DFT results

a free-standing (001) film of 6 cation layers cut from polar orthorhombic (Pca21) Hf0.5Zr0.5O2, polar axis c, Hf and Zr in alternate planes, 1×2 cell, with 2 × (OH⁻ added on the positive face and H⁺ added on the negative face), doped with 1 Zn for Hf and 1 O vacancy per 53 Å² cell, dopants in the middle layers by r²SCAN on r²SCAN+rVV10 geometries (remark: not checked against measurements; the doped film is only metastable; includes a rearrangement of a face) → Zn solution energy with wurtzite ZnO as source and monoclinic HfO2 as sink 1.094 eV per Zn
amorphous In-Zn oxide (In:Zn = 2:1), In atom (neighbours O at 2.10, 2.20, 2.25, 2.27 and 2.42 Å; H at 1.80 Å; nearest metal In at 3.02 Å; 1.8 Å from the defect) at interstitial H (charge -1; as H on metal; nearest metals In at 1.8 Å, In at 1.9 Å, Zn at 2.9 Å, In at 3.0 Å and In at 3.2 Å) by HSE06 on r²SCAN geometries (remark: such values missed their lab check, which had only other elements; a learned potential made the glass; usually not the lowest form at this charge) → nuclear quadrupole interaction constant C_Q(¹¹⁵In) -301 MHz, asymmetry parameter η of the electric field gradient tensor 0.28
wurtzite ZnO (P63mc), Li on Zn's site next to Li on Zn's site, charge -1, spin 1/2, about C1 symmetry, nucleus: Zn with 4 O at 1.93 to 1.99 Å, 3.55 Å from the atom with the most spin by r²SCAN on HSE06 geometries → eQV_zz/h (⁶⁷Zn) -8.82 MHz, site spin magnetisation (Voronoi-cell integration) 0.001 electrons
a single Ru adatom on Ti(0001) under 3% of biaxial tension by transition-state theory on r²SCAN+rVV10 with PBEsol's prefactor (remark: not checked against measurements; the prefactor is assumed, and may be tenfold off) → rate constant k_ex(25 °C) per path for exchange with a surface atom 0.0084 s⁻¹, rate constant k_ex(100 °C) per path for exchange with a surface atom 6.8 s⁻¹, rate constant k_ex(250 °C) per path for exchange with a surface atom 14000 s⁻¹, rate constant k_ex(400 °C) per path for exchange with a surface atom 960000 s⁻¹
monoclinic ZrO2 (P21/c), Co on Zr's site, charge 0, spin 5/2, about C1 symmetry, nucleus: Zr with 7 O at 2.05 to 2.26 Å, 3.8 Å from the atom with the most spin by PBEsol on HSE06 geometries (remark: not checked against measurements) → ⁹¹Zr quadrupole coupling constant C_Q -29.5 MHz
ferroelectric LiNbO3 (R3c), Gd on Li's site by DD-RSH-CAM → PL band width W(300 K) for hole capture by the +1 state 0.63 eV
niobium (Nb), Be substitutional by DFT-PBEsol (remark: this method missed its lab check) → relaxation volume -7.1 Å3
clean rutile GeO2(110), ordered monolayer of the carboxylic acid C11H5F17O2 (R-COOH → RCOO* + H*, R = 1H,1H,2H,2H-perfluorodecyl, H* on a surface anion), grafting density 3.74 molecules/nm², 2 per simulation cell by BEEF-vdW on rev-vdW-DF2 geometries (remark: this kind of calculation missed its lab check; sensitive to the slab's thickness; such changes were mostly too negative) → coating-induced work function change Δφ from the vacuum level shift under flat-band conditions -0.37 eV
unpassivated Si0.5Ge0.5(100), p(2×2) buckled-dimer reconstruction, etch step PF3(g) → F (on 1 Si) + PF2 (on 1 Ge) (PF3 breaking its P-F bond), A_cell = 1.22 nm² by rev-vdW-DF2//r²SCAN+rVV10 (remark: not checked against measurements; one random arrangement of the alloy) → adsorption energy ΔE_ads of the unreacted species (more negative = more strongly bound) -0.66 eV, product energy relative to the separated reactants -1.27 eV
C-type scandium oxide, interstitial Co by r²SCAN with HSE06 band edges (remark: a lower state may be missing; a charge may not be stable) → lower end of the stable charge-state range -3 e
metathesis reaction SiH2I2 + SnCl4 → SiHClI2 + SnHCl3 in the gas phase by PBE0-D3(BJ)//ωB97X-D3(BJ) (remark: not checked against measurements) → enthalpy of activation at 298 K (singlet pathway, from separated reactants) 104.6 kJ mol⁻¹
wurtzite GaN (P63mc), Mg on Ga's site next to interstitial Li, charge 0, atom: N with 1 Li at 1.94 Å, 3 Ga at 1.94 to 1.95 Å and 1 Mg at 2.11 Å, 1.9 Å from the defect by r²SCAN ΔSCF (remark: such values missed their lab check) → N 1s binding energy shift with respect to the pristine bulk -0.33 eV, N 1s initial-state CLS vs. defect-free bulk -0.41 eV, final-state term of the N 1s CLS (referenced to the defect-free bulk) 0.08 eV